Simulation summary

With r2SCAN+rVV10, we obtain for a surface Al atom (bonded to 4 O, and to C of the adsorbate; 1.4 Å below the adsorbate-free surface's top heavy atom) beside reacted C2H2 (turned into C2H3O (with OH from the slab, on Al)) on amorphous Al2O3 with a surface OH density of 7.2 nm⁻² (areal coverage of 0.90 per square nanometer) (remark: one small patch, and a learned potential made the glass; the surface is metastable, as it has a lower form; other products may be lower) a shortest bond length Al-O of 1.78 Å, a longest bond length Al-O of 2.15 Å and a bond length Al-C (to the adsorbate) of 1.95 Å.